1. Bi3SbO2S4, sheet: r²SCAN (remark: doubtful) ionization energy 5.6 eV
2. (110) B3 zinc monoxide surface, 6.4 Å thick layer: r²SCAN ionization energy 6.1 eV; vs experiment: ZnO (P63mc): ionisation energy 7.3 eV (n-type, photoelectric emission)
3. paraguanajuatite (dibismuth triselenide), 2D sheet, 1L nanosheet: DFT-LDA ionization energy 6.1 eV
4. MoS₂ (moly disulfide), 2D sheet: GGA-PBEsol ionization energy 5.9 eV
5. (010) ordered CdSe₀.₄Te₀.₆ surface (Cm), 4.6 Å thick layer: DFT-LDA ionization energy 5.8 eV
6. (110) Mg₂CdZnO₄ surface (P4mm), 6.6 Å thick layer: GGA-PBEsol ionization energy 4.9 eV
7. (100) KAgSb₂S₄ surface (C2), 10.2 Å thick layer: r²SCAN ionization energy 5.1 eV
8. ordered MoS₁.₅Se₀.₅ (Cm), 2D sheet, 2L: HSE06@PBE (remark: doubtful) ionization energy 5.1 eV
9. (10-10) wurtzite gallium monophosphide surface, 6.7 Å thick layer: HSE06@PBE ionization energy 5.8 eV; vs experiment: GaP (F-43m): ionisation energy 6.01 eV
10. LuNbO₄ (lutetium orthoniobate) (P2₁), (001) face, 10.7 Å thick layer: GGA-PBEsol ionization energy 3.7 eV
11. (11-20) PbHCl surface (P6₃/mmc), 7.8 Å thick layer: GGA-PBEsol ionization energy 4.4 eV
12. zinc-blende GaSb (F-43m), (110) surface, 4.3 Å film: GGA-PBEsol ionization energy 4.8 eV; vs experiment: ionisation energy 4.76 eV (single crystal, (110) face, photoelectric threshold)
13. ZnSnPAs (Cc), (010) surface, 12.3 Å film: GGA-PBE ionization energy 5.0 eV
14. (110) ordered Mg₀.₅Cd₀.₅Se surface (I-42d), 4.2 Å thick layer: PBE+D3(BJ) ionization energy 6.1 eV
15. BP (P63/mmc), sheet, 4 layers: GGA-PBE ionization energy 5.5 eV
16. Li₂O (dilithium oxide) (Fm-3m), (111) face, 8.0 Å thick layer: r²SCAN ionization energy 4.1 eV
17. (11-20) HgCdSTe surface (P3m1), 6.5 Å thick layer: GGA-PBEsol ionization energy 5.5 eV
18. Bi5Sb3S6Se6, sheet: DFT-LDA (remark: doubtful) ionization energy 5.8 eV
19. (001) BaAg₂SnS₄ surface (I222), 12.5 Å thick layer: HSE06@PBE ionization energy 5.7 eV
20. M'-YTaO4 (P2/c), (010) surface, 16.3 Å film: DFT-LDA ionization energy 7.9 eV
21. BiBr₃ (bismuth(III) bromide) (C2/m), 2D sheet, 1L nanosheet: DFT-LDA ionization energy 7.1 eV
22. (0001) beta-trigermanium tetranitride surface, 4.7 Å thick layer: HSE06@PBE ionization energy 6.9 eV
23. Cu2ZrWO6 (R-3), (11-20) surface, 5.2 Å film: GGA-PBEsol ionization energy 5.6 eV
24. (010) γ-tellurium(IV) oxide surface (P2₁2₁2₁), 10.2 Å thick layer: WC ionization energy 5.8 eV
25. KGaF₄ (potassium tetrafluorogallate) (I-4m2), (100) face, 14.9 Å thick layer: GGA-PBEsol ionization energy 8.5 eV
26. LaSO (Cmce), (110) surface, 10.7 Å film: HSE06+D3(BJ) ionization energy 4.2 eV
27. SnBiSbTe4 (R3m), sheet, 2 layers: r²SCAN (remark: doubtful) ionization energy 5.0 eV
28. Hf₂SnS₆, 2D sheet: r²SCAN ionization energy 6.9 eV
29. Sb2Te3 (R-3m), sheet, 2 layers: r2SCAN+rVV10 ionization energy 4.7 eV
30. Zr₃SeS₅, 2D sheet: GGA-PBEsol ionization energy 6.2 eV
31. MgS (magnesium monosulfide), slab model of the (001) surface, thickness ~10 Å, Sn replacing the outermost Mg atoms: GGA-PBEsol ionization energy 4.3 eV
32. Bi3SbTe6 (Cm), sheet, 1 layer: PBE+D3(BJ) ionization energy 5.2 eV